DFT results

crystal  symmetry  case  functional  remark  result
C5H13N3O3  No. 2  -2% equibiaxial strain in (001)  rVV10  -  energy relative to the unstrained cell 1.016 meV/atom; mean in-plane stress, positive in tension -0.957 GPa
Nb7Mo  P4/mmm  +1.5% biaxial strain in the (110) plane  PBEsol  doubtful  energy relative to the unstrained cell 4.127 meV/atom
Cd3Hg2Se2Te3  Cm  +0.8% biaxial strain in the (001) plane  r²SCAN  -  energy relative to the unstrained cell 0.838 meV/atom; mean in-plane stress, positive in tension 0.593 GPa
Ti3TaAl2C2  P3m1  -0.75% biaxial strain in the (10-10) plane  PET-OMAD-S (machine-learned potential)  -  energy relative to the unstrained cell 1.504 meV/atom; mean in-plane stress, positive in tension -2.418 GPa